DFT results

Compound; Case; Theory; Remark; E_bind(2 Cl) referenced to free atoms, positive for binding, q = +2 for both initial and final states [eV]; E_bind(2 Cl) referenced to free atoms, positive for binding, q = +1 for both initial and final states [eV]
regular Si-Si bond + 2 Cl, SiO2/Si(001) interface, model 2; at a depth of 1.9 Å in the Si from interface 1; HISS; "one site in one model; the defect moves or rebonds away from this site; its rebonding leaves an atom further out short of a bond; not checked against measurements"; 4.78; 4.89